[r2SCAN+D4] ordered Cd0.25Hg0.25Zn0.5Te (space group P-4m2, #115): electron band mass = 0.07 m_0
[LDA] SrMgAsI (space group R-3m, #166) (remark: doubtful: it includes the strain energy of another functional's geometry): formation enthalpy = -1.4 eV per atom
[HISS] moganite (SiO2) (space group C2/c): calculated Eg = 8.9 eV [observed: SiO2 (quartz, P3121): band gap 9.0 eV (approximate)]
[PET-OMAD-S+D3(BJ) (machine-learned potential)] ordered Mg0.4Zn0.4Cd0.2S (space group Cm, #8): formation enthalpy = -1.1 eV per atom
[r²SCAN] NiFe5 (space group P2/m, #10): min. optical phonon freq. at Γ (imag. as negative) = 63.59 cm^-1
[optB88-vdW] Ti4C2SbAs (space group P-6m2): calculated Eg = 0.0 eV
[GGA-PBEsol] ScInAlN3 (space group P3m1, #156): electron band mass = 0.52 m_0
[HSE] SrLa2Se2F4 (space group I4/mmm, #139): min. optical phonon freq. at Γ (imag. as negative) = 66.44 cm^-1
[GGA-PBEsol] Ag3AuTeSe (space group R3, #146), (0001) plane strained biaxially by +1.6%, remaining dimensions unchanged: min. optical phonon freq. at Γ (imag. as negative) = 46.25 cm^-1
[r2SCAN+D3(BJ)] InGaAl2P4 (space group Cm), -4.5% biaxial strain in the (001) plane, other dimensions held: calculated minimum direct band gap = 1.975 eV
[DSH] CsTiO6I (space group P312): calculated minimum direct band gap = 5.697 eV
[GGA-PBEsol] zinc-blende BeS (space group F-43m), +3% biaxial strain in the (001) plane: E_strained − E_unstrained = 12.26 meV per atom, mean in-plane normal stress in the tension-positive convention = 4.649 GPa